According to LAK on r²SCAN geometries, a Ga atom (bonded to 4 O; 3.39 Å from the defect) at an O vacancy (charge +2; the missing O was bonded to 1 In and 2 Zn; nearest metals In at 2.3 Å, Zn at 2.5 Å, Zn at 2.8 Å, Ga at 3.2 Å and Ga at 3.4 Å) in low-density a-InGaZnO4 (ρ = 4.75 g/cm³) (remark: such values missed their lab check; a learned potential made the glass) has a C_Q(⁷¹Ga) of 24.8 MHz.